* methylated amorphous SiO2 with 2.8 Si-CH3/nm² and 1.4 OH/nm² (model of SiOCH), RuO4 adsorbed on a full inhibitor layer of HCOOH (bound by HCOOH + OH* → CHO2* + H2O; 1.4 per nm²), less one molecule per cell,, 1.45 nm² cell: transition-state theory on optB88-vdW//r2SCAN+rVV10 (remark: not checked against measurements; one patch of a glass that a learned potential made; the slab may have a lower form; with estimated vibrations) Arrhenius activation energy E_a,des for desorption of the intact molecule, T = 250 °C 0.55 eV, log10(k_des/s⁻¹) for molecular desorption at 150 °C 8.9, log10(k_des/s⁻¹) for molecular desorption at 250 °C 10.1, log10(k_des/s⁻¹) for molecular desorption at 350 °C 11.0
* amorphous Si3N4 with 4.3 NH2 and 4.3 NH per nm², tetrakis(tert-butoxo)hafnium adsorbed, 2.33 nm² cell: transition-state theory on HSE06-D3(BJ)//r2SCAN+rVV10 (remark: not checked against measurements; one patch of a glass that a learned potential made; the slab has a lower form) Arrhenius activation energy E_a,des for desorption of the intact molecule, T = 250 °C 1.44 eV, log10(k_des/s⁻¹) for molecular desorption at 150 °C 6.9, log10(k_des/s⁻¹) for molecular desorption at 250 °C 10.2, log10(k_des/s⁻¹) for molecular desorption at 350 °C 12.4
* clean Ru(0001), (1,3-cyclohexadiene)(p-cymene)ruthenium adsorbed on a full inhibitor layer of aniline (bound by aniline → C6H6N* + ½ H2; 1.9 per nm²), 1.57 nm² cell: transition-state theory on r2SCAN+rVV10 (remark: not checked against measurements; with estimated vibrations) Arrhenius activation energy E_a,des for desorption of the intact molecule, T = 250 °C 1.09 eV, log10(A_des / s⁻¹) for molecular desorption at 250 °C 18.9, log10(k_des/s⁻¹) for molecular desorption at 150 °C 5.9, log10(k_des/s⁻¹) for molecular desorption at 250 °C 8.4, log10(k_des/s⁻¹) for molecular desorption at 350 °C 10.1
* clean W(110), tetrakis(dimethylamido)hafnium adsorbed on a full inhibitor layer of chlorotrimethylsilane (bound by SiMe3Cl → SiC3H9* + Cl*; 2.0 per nm²), less one molecule per cell,, 1.48 nm² cell: transition-state theory on rev-vdW-DF2//r2SCAN+rVV10 (remark: not checked against measurements; the inhibitors move aside, over an unknown barrier; with estimated vibrations) Arrhenius activation energy E_a,des for desorption of the intact molecule, T = 250 °C 2.08 eV, log10(k_des/s⁻¹) for molecular desorption at 150 °C -1.1, log10(k_des/s⁻¹) for molecular desorption at 250 °C 3.6, log10(k_des/s⁻¹) for molecular desorption at 350 °C 6.8